{"formula": "cubic BAs", "sg": "F4̄3m", "case": "H in an interstitial position, total magnetization (μB): 1 for q = 0, 0 for q = -1, metastable minimum for q = -1", "xc": "DD-r2SCAN", "mass-weighted displacement ΔQ between the charge states (0/-1) [amu^½ Å]": 1.70, "largest displacement of an atom between the charge states (0/-1) [Å]": 0.19}